Computed values

BiCaBa2O6 (R-3) was studied in r2SCAN, where its maximum local moment m_max equals 0.16 μB, its magnetic polarization J equals 0.07 T, its spin polarization ratio at the Fermi energy (absolute value) equals 100 % and its energy of the lowest non-ferromagnetic order relative to the ferromagnetic state equals 10 meV per magnetic atom.
Within HSE06+D3, Zn2P2SeS5 (C2/m) is found to have a total magnetic moment per atom of 0.0 μB per atom.
Within r²SCAN+rVV10, InNdTe4 (P4/nbm) is found to have an atomic volume of 33 A^3/atom.
Within r²SCAN+rVV10, PbSbF5 (Pbcm) is found to have an energy gain upon hole self-trapping of 1.37 eV and a STH level depth of 3.04 eV.
Within vdW-DF3-opt2, Ac2PbI2 (R-3m) is found to have a formation energy per atom of -1.1 eV per atom.
Within VASP (PBE), the singly negative NV centre with back-site tin in zinc-blende SiC subjected to a lattice strain of (−2, +2, −2) percent is found to have an axial ZFS parameter of 1415 MHz, a zero-field splitting parameter E of 144 MHz, a contact hyperfine parameter a for ¹³C on site C1 of 62.0 MHz and a ¹³C anisotropic hyperfine parameter b (C1 site) of 21.6 MHz.
Within r²SCAN+rVV10, rubidium germanium trichloride (R3c) is found to have a total magnetic moment per atom of 0.0 μB per atom.
Within DD-r²SCANH, beryllium silicon nitride (Pna2_1) is found to have a calculated band gap Eg of 7.7 eV.
Within r2SCAN, chalcopyrite copper aluminium disulphide (I-42d) is found to have a mass per unit volume of 3.50 g cm⁻³, an energy above the convex hull of competing phases of -62 meV atom⁻¹ and an E_coh per atom of 4.32 eV per atom. When it is measured, the density is 3.47 g/cm³ (chalcopyrite).
a (102)-oriented SrLiSF surface (P4/nmm) was studied in r2SCAN, where its surface formation energy equals 0.6 J/m^2.
Within PBE, InLa4BaN4 (Cmmm) is found to have a formation energy per atom of -1.0 eV per atom.
Within r2SCAN, FeCrP2 (P6_3/mmc) is found to have a formation energy per atom of -0.4 eV per atom.